crystal & case & theory & remark & infrared intensity gained (per cell, as that of one line of the same height) [km/mol] \\
\hline
hydroxylated monoclinic HfO2(-111) slab carrying 2.3 bridging and 2.3 terminal OH groups per square nanometer & gain peak (mostly the C-C stretch of CH bonded to two C and Ru) in the infrared difference spectrum (after less before, reacting groups only, field normal to the surface, 20 cm-1 line width) of the step O-H* + Ru(EtCp)(dmpd) → O-Ru(EtCp)* + Hdmpd (dmpd = 2,4-dimethylpentadienyl), 1.3 nm² supercell & r2SCAN+rVV10 & not checked against measurements; the product may have lower forms & 1.2 \\
α-cristobalite SiO2(101) with 4.9 single silanols per nm² & gain peak (mostly the O-H stretch of weakly hydrogen-bonded OH bonded to Si) in the infrared difference spectrum (after less before, reacting groups only, field normal to the surface, 20 cm-1 line width) of the step O-Ru(C5H5)* + HCOOH → O-Ru(O2CH)* + CpH (earlier: RuCp2 binds at O-H and loses Cp as CpH), 1.6 nm² cell & r2SCAN+rVV10 & not checked against measurements; the product may have lower forms & 12 \\
bare AlN(10-10) & gain peak (mostly the antisymmetric N-C stretch of CH3 bonded to N) in the infrared difference spectrum (after less before, reacting groups only, field normal to the surface, 20 cm-1 line width) of the step Hf(NMe2)4 → Hf(NMe2)3* + NMe2*, 0.9 nm² supercell & r2SCAN+rVV10 & not checked against measurements; the product may have lower forms & 14 \\
Ge(100)-2×1 saturated with one SH and one H per dimer (SH groups aligned on one side of the row) & gain peak (mostly the Ge-H stretch of GeH bonded to three Ge) in the infrared difference spectrum (after less before, reacting groups only, field normal to the surface, 20 cm-1 line width) of the step S-H* + MoO2Cl2 → S-MoO2Cl* + HCl, 1.3 nm² supercell & r2SCAN+rVV10 & not checked against measurements; the product may have lower forms & 8.7 \\
pristine W(110) slab & gain peak (mostly the antisymmetric C-H stretch of CH3 bonded to C; the lower in wavenumber of 2 such) in the infrared difference spectrum (after less before, reacting groups only, field normal to the surface, 20 cm-1 line width) of the step Ru(dmbd)(CO)3 → Ru(dmbd)(CO)2* + CO* (dmbd = 2,3-dimethylbutadiene), 1.1 nm² supercell & r2SCAN+rVV10 & not checked against measurements; the product may have lower forms & 6.9 \\
Si(100)-2×1 saturated with one NH2 and one H per dimer (NH2 groups aligned on one side of the row) & gain peak (mostly the antisymmetric deformation of CH3 bonded to Si) in the infrared difference spectrum (after less before, reacting groups only, field normal to the surface, 20 cm-1 line width) of the step N-H* + SiMe3(NMe2) → N-SiMe3* + HNMe2, 1.2 nm² supercell & r2SCAN+rVV10 & not checked against measurements; the product may have lower forms & 7.2 \\